DFT results

Calculations on trigonal FeCo3Pd2(10-10) surface in No. 164 (thickness t = 4.5 Å) with r2SCAN meta-GGA yield a mean density of states in a window of roughly ±0.2 eV centred on EF of 0.755 states/eV per atom, an electron spin polarization in an energy window around EF of -63.40 % and a maximum atom-resolved spin moment of 3.095 μB.

Calculations on a neutral Te vacancy (site 3 of 6) in Hg3Zn5Te8 in Cm (32-atom cell) with r2SCAN meta-GGA yield an average nearest-neighbor outward relaxation at the defect site of 0.013 Å and a maximum host-atom displacement of 1.457 Å.

Calculations on Fe substituting for W in WSi2O6 in C2/c (1 in 4) with PBEsol+U yield a cell spin magnetic moment of 4 μB and a maximum atom-resolved spin moment of 4.045 μB.

Calculations on monoclinic ordered MoAs0.25P0.75 in No. 6 with MACE-MPA-0 (machine-learned potential) yield a polycrystalline shear modulus in the Voigt-Reuss-Hill approximation of 118.3 GPa, an E_Hill of 300.5 GPa, a highest zone-center phonon frequency of the computed cell of 344.4 cm-1, a mixing enthalpy with respect to Pnma MoAs and Pnma MoP of 10.52 meV atom⁻¹, a Hill-averaged Poisson ratio of 0.270 and a polycrystalline longitudinal sound velocity of 6.987 km s⁻¹.